Computed values

Compound	Symmetry	Functional	Result
spinel ZnSc2S4	-	r2SCAN meta-GGA	net magnetic moment 0.00 μB per atom
TlVCl3	Pnma	r²SCAN+U	largest atomic moment 2.44 μB; magnetisation 0.00 T; lead of parallel spins over the best other order -96 meV per magnetic atom
FrCs2AgAt4	I-4m2	r²SCAN+rVV10	formation energy -1.22 eV per atom
LiIrTl2H6	P-3m1	r2SCAN meta-GGA	formation energy -0.17 eV per atom
CsCuMgF6	Imma	GGA-PBE	formation energy -2.47 eV per atom
KTlH2S2	I4/m	r2SCAN meta-GGA	net magnetic moment 0.00 μB per atom
CoPt2Zn	I4/mmm	r2SCAN meta-GGA	net magnetic moment 0.59 μB per atom
CrWO3F3	P1	r²SCAN+U	volume 13.0 Å³ per atom
BaGa2Te4	I422	HSE06 hybrid DFT	calculated least direct gap 1.54 eV
Cs2RbVCl6	Fm-3m	r²SCAN+U	volume 32.8 Å³ per atom
Li4Fe3F12	P312	r²SCAN+U	formation energy -2.85 eV per atom
K3Au(N3)2	P-3m1	r²SCAN+rVV10	calculated band gap 2.68 eV